* CuHg2BSe4 [I-4], Ga substituting for B, 1 in 5: PBEsol ΔE_sub -1.22 eV
* cuprous oxide [Pn3̄m], antimony-for-copper substitution (Sb_Cu), 1 in 16: LDA (remark: doubtful: it includes the strain energy of another functional's geometry) ΔE_sub 0.89 eV
* Ag₆Cu [I4/mmm], cadmium-for-silver substitution (Cd_Ag) (site 1 of 3), 1 in 30: r2SCAN+SOC (remark: doubtful: it includes the strain energy of another functional's geometry) ΔE_sub -0.19 eV
* VCo₇ [P6̄m2], platinum-for-cobalt substitution (Pt_Co) (site 2 of 3), 1 in 21: r2SCAN+rVV10 (remark: doubtful) ΔE_sub -0.56 eV
* SrCuBi [P-6m2], Sn substituting for Bi, 1 in 8: r2SCAN+rVV10+SOC ΔE_sub 0.26 eV
* Nb₆Zn₇ [R3̄m], tantalum-for-niobium substitution (Ta_Nb) (15-fold site), 1 in 24: PET-MAD-S 1.6 (machine-learned potential) ΔE_sub 0.03 eV
* TiAlN2 [I-42d], Zn substituting for Al, 1 in 8: LDA ΔE_sub 1.63 eV
* La₇In [Fm3̄m], lead-for-indium substitution (Pb_In), 1 in 4: HSE06 ΔE_sub -0.29 eV
* FeAl₃Si₂ [Pbcn], manganese-for-iron substitution (Mn_Fe), 1 in 4: PBEsol ΔE_sub 0.34 eV
* Zr₃Pt₄Si₄ [C2/m], bismuth-for-silicon substitution (Bi_Si) (next to 6 Pt and 3 Zr), 1 in 12: SOGGA (remark: doubtful: it includes the strain energy of another functional's geometry) ΔE_sub 3.34 eV
* ordered Mg₀.₇₅Cd₀.₁₂₅Zn₀.₁₂₅S [P4/mmm], bismuth-for-sulfur substitution (Bi_S) (next to 6 Mg), 1 in 16: r2SCAN ΔE_sub 5.11 eV
* KAs₂ [C2/m], strontium-for-potassium substitution (Sr_K), 1 in 12: HSE06 (remark: doubtful: it includes the strain energy of another functional's geometry) ΔE_sub 0.14 eV
* MgSiO3 post-perovskite [Cmcm], Ag substituting for Si, 1 in 6: r2SCAN ΔE_sub 10.22 eV
* ZnIn₇ [Fm3̄m], magnesium-for-zinc substitution (Mg_Zn), 1 in 4: HSE06 ΔE_sub -0.59 eV
* V₇Pt [Im3̄m], copper-for-platinum substitution (Cu_Pt), 1 in 4: PBEsol ΔE_sub 2.24 eV
* GeSiCSn [I2₁2₁2₁], nitrogen-for-carbon substitution (N_C), 1 in 8: LDA (remark: doubtful: it includes the strain energy of another functional's geometry) ΔE_sub -1.28 eV
* CdSnS2 [P4/mmm], Ga substituting for Sn, 1 in 8: HSE06 (remark: doubtful: it includes the strain energy of another functional's geometry) ΔE_sub -0.06 eV
* Fr2AgInCl6 [Fm-3m], Br substituting for Cl, 1 in 24: optB88-vdW (remark: doubtful: it includes the strain energy of another functional's geometry) ΔE_sub 0.33 eV
* Ca₄TiN₄ [P1̄], tantalum-for-titanium substitution (Ta_Ti), 1 in 4: PBEsol ΔE_sub 0.66 eV
* ordered Cd₀.₃₇₅Hg₀.₆₂₅Se [Pm], bismuth-for-cadmium substitution (Bi_Cd) (site 1 of 3), 1 in 6: MS1 (remark: doubtful: it includes the strain energy of another functional's geometry) ΔE_sub 1.66 eV
* Ga₂SeTe₂ [Cc], chlorine-for-selenium substitution (Cl_Se), 1 in 6: PBEsol ΔE_sub -0.02 eV
* α-rubidium azide, K-for-Rb substitution, 1 out of 8: r2SCAN ΔE_sub 0.01 eV
* Hf₅Zr₂C₃N₄ [Cm], selenium-for-nitrogen substitution (Se_N) (site 3 of 4), 1 in 12: PBEsol ΔE_sub 3.69 eV
* β1-trinickel silicide, bismuth-for-nickel substitution (Bi_Ni), 1 in 24: PET-OMat-S (machine-learned potential) ΔE_sub 3.91 eV
* tetradymite (Bi₂Te₂S), bromine-for-tellurium substitution (Br_Te), 1 in 14: HSE06+D3(BJ) ΔE_sub -0.16 eV
* RhTeBr, sulfur-for-bromine substitution (S_Br) in a sheet, 1 in 12: MACE-MPA-0 (machine-learned potential) ΔE_sub 0.66 eV
* PbSn₃Te₄ [Cmmm], arsenic-for-tellurium substitution (As_Te) (next to 2 Pb and 4 Sn), 1 in 16: HSE06 ΔE_sub 0.94 eV
* ordered BeSn₀.₅Si₀.₅P₂ [I4̄], indium-for-silicon substitution (In_Si), 1 in 5: PET-OMAD-S (machine-learned potential) ΔE_sub 0.91 eV
* In₅GaAs₂Sb₄ [Pm], tin-for-antimony substitution (Sn_Sb) (site 4 of 4), 1 in 8: PET-OMAD-S (machine-learned potential) ΔE_sub 0.08 eV
* Ag₅Sn₂ [P1̄], gold-for-silver substitution (Au_Ag) (next to 8 Ag and 4 Sn), 1 in 20: PET-OMat-S (machine-learned potential) ΔE_sub -0.18 eV
* Zn3Al2Sn3N8 [Pm], Pb substituting for Sn (site 1 of 3), 1 in 6: PET-OMAD-S (machine-learned potential) ΔE_sub 1.93 eV
* GaAl3Sb4 [Cc], Zn substituting for Al (site 1 of 3), 1 in 12: LDA ΔE_sub 0.67 eV